DFT results

a-Ga-Zn-O (cation ratio Ga:Zn = 1:5), O atom (bonded to 4 Zn; 2.86 Å from the defect) at interstitial H (charge -1; as H on metal; nearest metals Zn at 1.6 Å, Zn at 1.7 Å, Zn at 2.8 Å, Zn at 3.1 Å and Zn at 3.2 Å) | LAK on r2SCAN geometries (remark: such values missed their lab check; a learned potential made the glass; usually not the lowest form at this charge; includes a lasting rearrangement of the glass) | ¹⁷O quadrupole coupling constant (C_Q) -1.56 MHz
monoclinic HfO2, In_Hf-Cu_i complex, charge +1, spin 1/2, about C1 symmetry, nucleus: In with 7 O at 2.11 to 2.38 Å and 1 Cu at 2.51 Å, part of the defect, 2.51 Å from the atom with the most spin | HSE06 (remark: the isotropic part lacks core polarization) | smallest-magnitude principal value of the ¹¹⁵In hyperfine tensor -22.7 MHz | A(¹¹⁵In) principal value (second largest in magnitude) -23.1 MHz | ¹¹⁵In hyperfine A-tensor eigenvalue with the largest absolute value -25.0 MHz
Si(100)-(2×1), with one H on each dimer atom, after 6.8 exchanges per nm² of H for Cl, one impact of a neutral 25 eV Ar atom, incident along the normal, on a line that passes 1.95 Å from Cl 1.9 Å above the top and 1.23 Å from Si 2.5 Å below the top, slab at 0 K, depths below the host's highest atom, negative above it | r2SCAN molecular dynamics (remark: one trajectory, not a mean) | kinetic energy of the impinging particle at a simulation time of 670.3 fs 0.85 eV
Ag (space group Fm-3m, No. 225), substrate-free layer, 0.71 nm thick, parallel to the (111) plane, 3 atomic layers, with 6.9 F atoms/nm² adsorbed in an ordered layer on the top face, 300 K, current along [10-1] | PBEsol on rescaled r2SCAN geometries (remark: not checked against measurements) | ballistic conductance per unit width at E − EF = -0.2 eV 5.58 G₀/nm | ballistic conductance per unit width at E − EF = -0.1 eV 5.58 G₀/nm | ballistic conductance per unit width at E − EF = +0.1 eV 5.39 G₀/nm | ballistic conductance per unit width at E − EF = +0.2 eV 5.60 G₀/nm
180° DW on (010) in o-Hf0.875Zr0.125O2 (Pca21), with the tetragonal pattern reversed and the polar layers in register, which is locally Pbca, one random arrangement of 168 sites | HSE06 on r2SCAN+rVV10 geometries (remark: not checked against measurements) | EDW -19 mJ/m² | mean DW motion barrier, flat wall, one step, O kept in its cation tetrahedron 571 mJ/m²
substitutional chlorine impurity (Cl_O) in amorphous In-Ga-Zn-O of composition In:Ga:Zn = 1:3:6, at an O site originally bonded to Ga at 1.82 Å, Zn at 1.87 Å, Zn at 1.94 Å | HISS (remark: a learned potential made the glass; not checked against measurements; one site in one model) | Fermi level, counted upwards from the conduction band minimum, at which the ion takes two electrons and parts into a neutral O vacancy and a distant ion (charge +1) -0.66 eV
a-Ga-Zn-O (cation ratio Ga:Zn = 1:1), Ga atom (bonded to 4 O at 1.81 to 1.92 Å), defect-free, quenched sample 5 | LAK on r2SCAN geometries (remark: such values missed their lab check; a learned potential made the glass) | ⁷¹Ga C_Q -23.4 MHz
reaction SiH3Cl* → SiH2Cl* + H* on Si-terminated IrSi(011) (axes b < a < c) precovered with 5.1 F per nm², 1.57 nm² cell | harmonic transition-state theory on rev-vdW-DF2 (remark: this method missed its lab check on clean surfaces' barriers) | log10 of the site-normalized backward rate constant in s⁻¹ at unit coverages, 300 °C 1.8